With hybrid DFT (HSE06), we obtain for substitutional N at the O site in amorphous InGaZnO₄ (O site originally coordinated by Ga (2.02 Å) and three In (2.11, 2.16, 2.29 Å), EF at the CBM, referenced to ½N₂ and ½O₂) (remark: a learned potential made the glass; not checked against measurements, and a related check on crystals missed; one site in one model; includes a lasting rearrangement of the glass) an E_form, charge state +1 of 5.86 eV.
With r2SCAN+rVV10//rev-vdW-DF2, we obtain for CH₃C(C)N adsorbed on the Mo (321) facet (remark: the same calculation in rev-vdW-DF2 missed its lab check) an E_form (ref. CH₄(g), NH₃(g), H₂(g)) of 1.83 eV.
Calculations on cyclo[C(C(CH2)(CH3))CHCHC(CH3)(O)CHCH] adsorbed on Ru(10-11) with r2SCAN+rVV10//rev-vdW-DF2 (remark: the same calculation in rev-vdW-DF2 missed its lab check) yield an E_form (ref. CH₄(g), H₂O(g), H₂(g)) of 7.30 eV.
Calculations on atomic Co adsorbed on Co/Si-terminated CoSi2(110) with optB88-vdW//rev-vdW-DF2 (remark: the same calculation in rev-vdW-DF2 missed its lab check) yield a formation energy, Co(s) reference of -1.07 eV.
With hybrid DFT (HSE06), we obtain for F on O's site in amorphous In-Ga oxide (In:Ga = 2:1) (at an O site originally bonded to Ga at 1.90 Å, In at 2.03 Å, In at 2.18 Å, Fermi level at the conduction band minimum, against ½F2 and ½O2) (remark: a learned potential made the glass; not checked against measurements; one site in one model; includes a lasting rearrangement of the glass) an E_form, charge state -1 of 0.41 eV.
With HISS, we obtain for amorphous indium gallium zinc oxide (In:Ga:Zn = 1:4:1 in atomic ratio) with interstitial oxygen (at a site where it rests at charge 0 as a peroxide ion, with O bonded to Ga at 1.92 Å, Ga at 1.95 Å, and O bonded to Ga at 2.03 Å, Zn at 2.06 Å, Fermi level at the conduction band minimum, against ½O2) (remark: a learned potential made the glass; not checked against measurements, and a related check on crystals missed; one site in one model) an E_form, charge state 0 of 0.66 eV and an E_form, charge state -2 of -2.09 eV.
Calculations on SiClI2 adsorbed on Si-terminated IrSi(011) (axes b < a < c) with rev-vdW-DF2 (remark: this method missed its lab check; some starts fell apart, so it may be short-lived) yield a formation energy referenced to gas-phase HCl, SiH₄, HI and H₂ of -4.11 eV.
Calculations on Cl_O in amorphous Ga-Zn oxide (Ga:Zn = 2:1) (O site, pre-defect bonds to Ga of 1.84/1.86/1.87 Å, EF = EC, vs. ½Cl₂ and ½O₂) with DFT (r2SCAN) (remark: a learned potential made the glass; not checked against measurements; one site in one model) yield an E_form, charge state +1 of 3.26 eV.
Calculations on the CH₃NCH adsorbate on the Co/Si-terminated CoSi(100) facet with optB88-vdW//rev-vdW-DF2 (remark: the same calculation in rev-vdW-DF2 missed its lab check) yield an E_form (ref. CH₄(g), NH₃(g), H₂(g)) of 1.72 eV.
With HSE06 (relaxed in HSE06), we obtain for amorphous indium gallium zinc oxide (In:Ga:Zn = 2:1:1 in atomic ratio) with interstitial hydrogen (average over sites, Fermi energy at the conduction band bottom, with respect to ½H₂) (remark: a learned potential made the glass; not checked against measurements) an E_form, charge state +1 of -0.76 eV and a defect formation energy ΔEf(q = -1) with q = -1 limited to hydride geometries of 1.22 eV.
Calculations on atomic C adsorbed on Rh(211) with r2SCAN+rVV10//rev-vdW-DF2 (remark: the same calculation in rev-vdW-DF2 missed its lab check; the slab's lower magnetic state isn't used) yield an E_form using CH₄ gas and H₂ gas as references of 0.93 eV.
With rev-vdW-DF2, we obtain for CHOH adsorbed on the Ir (211) facet (remark: this method missed its lab check) an E_form (ref. CH₄(g), H₂O(g), H₂(g)) of 0.45 eV.
With RPBE//rev-vdW-DF2, we obtain for SiF2I adsorbed on Si-terminated Mo5Si3(110) (remark: the same calculation in rev-vdW-DF2 missed its lab check) a formation energy referenced to gas-phase HF, SiH₄, HI and H₂ of -3.09 eV.
Calculations on surface-bound Al(CH₃)₂ClF on aluminum-terminated RuAl(100) with rev-vdW-DF2 (remark: this method missed its lab check) yield a formation energy E_f with respect to solid aluminum and gaseous CH₄, HCl, HF and H₂ of -3.89 eV.
With DFT (r2SCAN), we obtain for Ga substituting for Al near the a-Al₂O₃/a-InGaZnO₄ interface (5.1 Å into the amorphous Al2O3 from interface 1, at a site bonded to 5 O, Fermi level at the VBM of amorphous InGaZnO4, against α-Ga and fcc Al) (remark: one site in one model; not checked against measurements) an E_form(q = 0) of 3.22 eV.
Calculations on CCHCHCCHC adsorbed on the Si-terminated C54 TiSi₂(111) surface with r2SCAN+rVV10//rev-vdW-DF2 (remark: the same calculation in rev-vdW-DF2 missed its lab check; the surface itself rearranges) yield an E_form using CH₄ gas and H₂ gas as references of 8.40 eV.
Calculations on SiHBr adsorbed on Si-terminated ZrSi2(021) (axes c < a < b) with rev-vdW-DF2 (remark: this method missed its lab check) yield an E_form (ref. SiH₄(g), HBr(g), H₂(g)) of -1.70 eV.
Calculations on SiClN(CH₃)₂ on tetragonal MoSi₂(112) with Si termination with RPBE//rev-vdW-DF2 (remark: the same calculation in rev-vdW-DF2 missed its lab check) yield a formation energy with respect to gaseous CH₄, NH₃, SiH₄, HCl and H₂ of 1.14 eV.
With DFT (r2SCAN), we obtain for a Si vacancy near the interface of SiO2 on the polar faces of 4H-SiC (model 4) (3.8 Å into the 4H-SiC from interface 2, the C face, (000-1), of 4H-SiC against SiO2, at a site bonded to 4 C, Fermi level at the VBM of 4H-SiC, against Si) (remark: one site in one model; the defect moves or rebonds away from this site; not checked against measurements) an E_form(q = +2) of 4.86 eV, an E_form(q = +1) of 5.73 eV and an E_form(q = 0) of 7.38 eV.
With DD-PBE0, we obtain for amorphous indium gallium zinc oxide (In:Ga:Zn = 5:1:6 in atomic ratio) with interstitial chlorine (site that at charge -1 holds Cl as chloride bridging three Zn cations at 2.33, 2.47 and 2.65 Å, Fermi energy at the conduction band bottom, half of one Cl₂ molecule as reference) (remark: a learned potential made the glass; not checked against measurements; one site in one model) an E_form, charge state -1 of -0.60 eV.
Calculations on the Ti(NH₃) adsorbate on the N/Ti-terminated TiN(100) facet with r2SCAN+rVV10//rev-vdW-DF2 (remark: the same calculation in rev-vdW-DF2 missed its lab check) yield a formation energy relative to Ti(s) and NH₃(g) of 1.16 eV.
Calculations on C(ads) on IrAl(110), Al/Ir-terminated with RPBE//rev-vdW-DF2 (remark: the same calculation in rev-vdW-DF2 missed its lab check) yield an E_form using CH₄ gas and H₂ gas as references of 2.87 eV.
With RPBE//rev-vdW-DF2, we obtain for the Al(CH₃CH(CH₃)O)(C₂H₅) adspecies on (110)-oriented, aluminum-terminated gamma TiAl (remark: the same calculation in rev-vdW-DF2 missed its lab check) a formation energy taking Al(s), CH₄(g), H₂O(g) and H₂(g) as the reference states of 2.59 eV.
Calculations on a molecule of O₂ occupying an interstice in an amorphous oxide of In and Zn in the atomic ratio 5:1 (next to a void, where at charge 0 it settles as triplet-state O₂, both O atoms lacking metal bonds, Fermi level at the bottom of the conduction band, O₂ gas as the reference state) with HISS (remark: a learned potential made the glass; not checked against measurements, and a related check on crystals missed; without dispersion; one site in one model; includes a lasting rearrangement of the glass) yield an E_form, charge state -2 of -0.28 eV.